Simulation summary

According to GGA-PBEsol, SrCdF₄ [R3̄m] (at a pressure of 12 GPa) (remark: without LO-TO splitting) has an ω_max(Γ) of 386 1/cm.
According to GGA-PBE, chalcopyrite ZnSnAs₂ (at a pressure of 3 GPa) (remark: without LO-TO splitting) has an ω_max(Γ) of 245 1/cm.
At the PET-OMat-S (machine-learned potential) level, CoNiRu [Imm2] (remark: without LO-TO splitting) shows an ω_max(Γ) of 266 1/cm.
At the SevenNet-0 (machine-learned potential) level, an atomically thin sheet of TiSSe (fixed ZrSSe cell) (remark: without LO-TO splitting) shows an ω_max(Γ) of 299 1/cm.